Computed values

The reaction Si-CH3 + CH3OH → Si-OCH3 + CH4 of one molecule with one Si-CH3 bond in hydrogenated amorphous silicon carbide (SiC:H) with 42% H (modelled as Si40C44H60) (at one 1.86 Å bond picked as typical, with the attacked Si bonded to 4 C, and the leaving C to 3 H and 1 Si at angles of 107°, 113° and 114° to the bond) was studied in r2SCAN+rVV10 (remark: the glass is a bond-switching model), where its calculated Eg(Γ) before the molecule arrives equals 2.84 eV, its calculated Eg(Γ) of the cell in the reactant complex equals 2.82 eV, its calculated Eg (Γ point, TS) equals 2.85 eV and its calculated cell bandgap at the Γ point after the reaction equals 2.87 eV. The reaction Si-H + H2 → Si-H + H2 of one molecule with one Si-H bond in SiN:H (Si-rich, amorphous, H content 13 at.%, model Si52N56H16) (at one 1.49 Å bond picked for a low transition state, with the attacked Si bonded to 1 H, 2 N and 1 Si, and the leaving H to 1 Si) was studied in PBE0-D3(BJ) on r2SCAN+rVV10 geometries (remark: the glass is a bond-switching model), where its calculated Eg(Γ) before the molecule arrives equals 4.08 eV, its calculated Eg(Γ) of the cell in the reactant complex equals 4.08 eV, its calculated Eg (Γ point, TS) equals 4.10 eV and its calculated cell bandgap at the Γ point after the reaction equals 4.08 eV. Within PBE0-D3(BJ) on r2SCAN+rVV10 geometries, the reaction Al-O + H2O → Al-OH + H-O of one molecule with one Al-O bond in amorphous LaAlO3 (at one 1.76 Å bond picked for a low transition state and for a low product, with the attacked Al bonded to 4 O, and the leaving O to 2 Al and 1 La at angles of 95° and 121° to the bond) (remark: a learned potential made the glass; the attacked bond doesn't fully break) is found to have a calculated Eg (Γ point, TS) of 6.04 eV and a calculated cell bandgap at the Γ point after the reaction of 6.10 eV. Within PBE0-D3(BJ) on r2SCAN+rVV10 geometries, the reaction Al-O + HBr → Al-Br + H-O of one molecule with one Al-O bond in glassy Al3O3N (for one typical Al–O bond of length 1.84 Å, Al bound to 4 O and 1 N, departing O bound to 3 Al, Al–O–Al angles of 95° and 122° to this bond) (remark: a learned potential made the glass) is found to have a calculated Eg(Γ) before the molecule arrives of 5.47 eV and a calculated Eg(Γ) of the cell in the reactant complex of 5.38 eV. Within PBE0-D3(BJ) on r2SCAN+rVV10 geometries, the reaction Ta-N + HCl → Ta-Cl + H-N of one molecule with one Ta-N bond in glassy Ta3N5 (one scissile bond of 1.94 Å chosen for a low-energy product, 5 N around the attacked Ta, 3 Ta around the leaving N at 100° and 102° to the scissile bond) (remark: a learned potential made the glass; the molecule falls apart with no barrier; the attacked bond doesn't fully break) is found to have a calculated cell bandgap at the Γ point after the reaction of 3.04 eV. The reaction Se-Se + HF → Se-F + H-Se of one molecule with one Se-Se bond in glassy As2Se3 (typical single bond, r = 2.33 Å, attacked Se (1 Se, 1 As), leaving Se (1 Se, 1 As, 103° to the bond)) was studied in PBE0-D3(BJ) on r2SCAN+rVV10 geometries (remark: a learned potential made the glass), where its calculated Eg(Γ) before the molecule arrives equals 2.40 eV, its calculated Eg(Γ) of the cell in the reactant complex equals 2.39 eV and its calculated cell bandgap at the Γ point after the reaction equals 2.44 eV. The reaction Ge-Se + H2 → Ge-H + H-Se of one molecule with one Ge-Se bond in glassy GeSe2 (breaking one 2.56 Å bond, chosen for its low saddle-point energy, between an attacked Ge with 2 Se ligands and a leaving Se linking 2 Ge at an angle of 111°) was studied in PBE0-D3(BJ) on r2SCAN+rVV10 geometries (remark: a learned potential made the glass), where its calculated Eg(Γ) before the molecule arrives equals 2.59 eV, its calculated Eg(Γ) of the cell in the reactant complex equals 2.58 eV and its calculated cell bandgap at the Γ point after the reaction equals 2.55 eV. The reaction Si-O + H2 → Si-H + H-O of one molecule with one Si-O bond in glassy ZrSiO4 (at one 1.61 Å bond between the attacked Si (bonded to 4 O) and the leaving O (bonded to 1 Si and 1 Zr, bond angle 126°), selected for its low transition state) was studied in PBE0-D3(BJ) on r2SCAN+rVV10 geometries (remark: a learned potential made the glass; the attacked bond doesn't fully break), where its calculated Eg (Γ point, TS) equals 5.31 eV and its calculated cell bandgap at the Γ point after the reaction equals 6.22 eV. Within r2SCAN+rVV10, the reaction Si-Si + HCl → Si-Cl + H-Si of one molecule with one Si-Si bond in amorphous SiO_x network with stoichiometry x = 1.5 (represented by Si44O66) (reaction at one typical bond 2.31 Å long, with 1 O and 3 Si around the attacked silicon and 3 O and 1 Si around the outgoing one, whose remaining bonds lie 105°, 111° and 116° from the reacting bond) (remark: the glass is a bond-switching model) is found to have a calculated Eg(Γ) before the molecule arrives of 3.02 eV, a calculated Eg(Γ) of the cell in the reactant complex of 3.07 eV, a calculated Eg (Γ point, TS) of 2.98 eV and a calculated cell bandgap at the Γ point after the reaction of 3.10 eV. The reaction Mg-O + HF → Mg-F + H-O of one molecule with one Mg-O bond in glassy CaMgSi2O6 (one representative site: d(Mg–O) = 2.14 Å, attacked Mg neighbors 4 O, leaving O neighbors 1 Si + 3 Mg, ∠Mg–O–X = 88°, 116°, 133° from this bond) was studied in PBE0-D3(BJ) on r2SCAN+rVV10 geometries (remark: a learned potential made the glass), where its calculated Eg(Γ) before the molecule arrives equals 6.59 eV. Within PBE0-D3(BJ) on r2SCAN+rVV10 geometries, the reaction Y-O + NH3 → Y-NH2 + H-O of one molecule with one Y-O bond in glassy Y2Si2O7 (for a single typical 2.3 Å bond, target Y 7-fold coordinated by O, leaving O 4-fold by Y at 98°, 105° and 125° to the bond) (remark: a learned potential made the glass) is found to have a calculated Eg(Γ) before the molecule arrives of 6.87 eV and a calculated Eg(Γ) of the cell in the reactant complex of 6.67 eV. The reaction Nb-O + HBr → Nb-Br + H-O of one molecule with one Nb-O bond in amorphous Nb2O5 (at one 2.09 Å bond picked for a low transition state, with the attacked Nb bonded to 5 O, and the leaving O to 2 Nb at an angle of 127° to the bond) was studied in PBE0-D3(BJ) on r2SCAN+rVV10 geometries (remark: a learned potential made the glass), where its calculated Eg(Γ) before the molecule arrives equals 5.09 eV.